First-principles data

Calculations on Ga2AlN2P (P3m1) with MACE-MPA-0 (machine-learned potential) yield an elastic modulus C44 of 52.50 GPa, a ν_VRH of 0.275, an empirically estimated Vickers hardness of 8.538 GPa, a longitudinal wave velocity of the polycrystalline aggregate of 6.369 km/s, a vt (polycrystal) of 3.549 km/s and an elastic Debye temperature θD of 489.4 K.